Computed values

| formula | case | theory | remark | result |
|---|---|---|---|---|
| InGaZnO4 in a low-density amorphous state at 5.24 g/cm³ | O atom (bonded to 2 In, 1 Ga and 1 Zn; 2.96 Å from the defect) at an O vacancy holding one H (charge -1; as H on metal; the missing O was bonded to 2 Ga and 1 Zn; nearest metals Zn at 1.5 Å, Ga at 1.7 Å, Ga at 2.1 Å, In at 3.3 Å and In at 3.8 Å) | r2SCAN | such values missed their lab check; a learned potential made the glass; metals trap two of the electrons, and in HSE06 such forms are almost never as stable as charge +1 | ¹⁷O quadrupole coupling constant (C_Q) 1.68 MHz; EFG asymmetry parameter η 0.67 |
| amorphous In-Zn oxide (In:Zn = 1:3) | O atom (bonded to 2 In and 2 Zn; 3.88 Å from the defect) at interstitial H (charge -1; as a hydroxyl; nearest metals Zn at 2.2 Å, Zn at 2.3 Å, In at 2.5 Å, In at 2.6 Å and In at 2.6 Å) | LAK on r2SCAN geometries | such values missed their lab check; a learned potential made the glass; it may ionize in a larger cell; metals trap two of the electrons, and in HSE06 such forms are almost never as stable as charge +1; includes a lasting rearrangement of the glass | ¹⁷O quadrupole coupling constant (C_Q) 1.69 MHz |